Simulation summary

r²SCAN+rVV10 predicts that the reaction Si-O-H* + SiCl4 → Si-O-SiCl3* + HCl (next cycle's ligand exchange; following O-H* + SiCl4 → O-SiCl3* + HCl and then O-SiCl3* + H2O → O-SiCl2(OH)* + HCl and then O-SiCl2(OH)* + H2O → O-SiCl(OH)2* + HCl and then O-SiCl(OH)2* + H2O → O-Si(OH)3* + HCl; the grafted Si is bonded to one O of the surface) on α-cristobalite SiO2(101) with 4.9 single silanols per nm² (1.63 nm² cell) (remark: so low a frequency is only rough) has a lower bound on the transition state's imaginary frequency of 131 cm-1.